When interstitial H next to interstitial O in α-quartz SiO2 [P3221] (net spin 0 μB at charge +1 and 1 μB at charge 0, in a metastable form at charge 0) is calculated with HISS, the mass-weighted displacement ΔQ between charge states +1 and 0 is 4.62 amu^½ Å and the maximum atomic displacement between charge states +1 and 0 is 0.69 Å.
When nickel at the hafnium position in monoclinic hafnia [P21/c, no. 14] (net magnetization 1 μB (q = +1), 2 μB (q = 0)) is calculated with r2SCAN (remark: the same atoms are lower as another defect; the spin is unsure), the mass-weighted displacement ΔQ between charge states +1 and 0 is 1.94 amu^½ Å and the maximum atomic displacement between charge states +1 and 0 is 0.19 Å.
When vanadium at the silicon position in β-silicon nitride [P63/m, no. 176] (net magnetization 0 μB (q = +1), 1 μB (q = 0)) is calculated with HISS, the mass-weighted displacement ΔQ between charge states +1 and 0 is 0.79 amu^½ Å and the maximum atomic displacement between charge states +1 and 0 is 0.07 Å.
When a substitutional platinum dopant complexed with a substitutional gallium dopant in diamond cubic silicon [Fd-3m, no. 227] (net magnetization 1 μB (q = 0), 0 μB (q = -1)) is calculated with r2SCAN (remark: the spin is unsure), the mass-weighted displacement ΔQ between charge states 0 and -1 is 2.70 amu^½ Å and the maximum atomic displacement between charge states 0 and -1 is 0.14 Å.
We ran HISS on selenium at the carbon position in 4H-silicon carbide [P63mc, no. 186] (h configuration on the C sublattice, M(q = +2) = 0 μ_B, M(q = +1) = 1 μ_B) and found that its mass-weighted displacement ΔQ between charge states +2 and +1 is 1.51 amu^½ Å and its maximum atomic displacement between charge states +2 and +1 is 0.22 Å.